Calculated properties

compound	space group	functional	net spin moment [μ_B/atom]
NbAuSn<sub>2</sub> intermetallic	P-3	r2SCAN	0.0